Computed values

| Crystal | Space group | Case | Theory | Remark | Result |
|---|---|---|---|---|---|
| Mo(110)/amorphous Al2O3/Mo(110) with an excess of 6.2 O atoms nm⁻² | - | Mo atom (bonded to 1 H at 1.89 Å, 1 O at 2.14 Å and 6 Mo at 2.61 to 3.21 Å; bonded to the added H; in the electrode's outer plane) at interstitial H (1.1 Å outside the electrode's outer plane) in a stack | LAK ΔSCF on r²SCAN geometries | atoms' shifts narrowly missed their lab check; one small model of the interface; the stack has a lower, rebuilt form | Mo 3d binding energy shift with respect to the same atom without the defect 0.11 eV |
| 2H-molybdenum(IV) sulfide | P63/mmc, No. 194 | hydrogen–hydrogen defect pair (H_i–H_i), 2H polytype, at the measured lattice, charge 0, atom: Mo with 6 S at 2.38 to 2.41 Å, 4.7 Å from the defect | r²SCAN ΔSCF | such values missed their lab check, which had only other elements | ΔE_B(Mo 3d) relative to the perfect crystal -0.03 eV; initial-state Mo 3d binding-energy shift with respect to the pristine crystal -0.03 eV; ΔE_B(Mo 3d) due to final-state effects (vs. the pristine host) 0.00 eV |
| monoclinic HfO2(010) between Mo(110) electrodes with 5.6 more O per nm² | - | Mo atom (bonded to 10 Mo at 2.58 to 3.21 Å and 2 Hf at 3.18 to 3.65 Å; 2.0 Å from the defect's centre; in the electrode's outer plane) at an O vacancy (1.9 Å into the monoclinic HfO2(010) from the electrode's outer plane) in a stack | PBEsol ΔSCF on r²SCAN geometries | atoms' shifts narrowly missed their lab check; one small model of the interface | Mo 3d binding energy shift with respect to the same atom without the defect -0.28 eV; initial-state contribution to the Mo 3d core-level shift relative to the same atom without the defect -0.31 eV; final-state (screening) contribution to the Mo 3d binding energy shift relative to the same atom in the defect-free structure 0.03 eV |
| 1L MoS2 covered by amorphous SiO2 | - | Mo atom (bonded to 6 S at 2.38 to 2.39 Å; 3.1 Å into the monolayer MoS2 from the interface) in a stack | PBEsol ΔSCF on HSE06+D3(BJ) geometries | atoms' shifts narrowly missed their lab check; one small model of the interface | core-level Mo 3d binding-energy shift (relative to the mean line inside the monolayer MoS2) 0.00 eV; initial-state part of the Mo 3d shift (relative to the mean line inside the monolayer MoS2) 0.00 eV; final-state (screening) part of the Mo 3d shift (relative to the mean line inside the monolayer MoS2) 0.00 eV |
| amorphous HfO2 on monolayer MoS2 | - | Mo atom (bonded to 6 S at 2.39 to 2.40 Å; 3.1 Å into the monolayer MoS2 from the interface) in a stack | r²SCAN ΔSCF on HSE06+D3(BJ) geometries | atoms' shifts narrowly missed their lab check; one small model of the interface | core-level Mo 3d binding-energy shift (relative to the mean line inside the monolayer MoS2) 0.00 eV |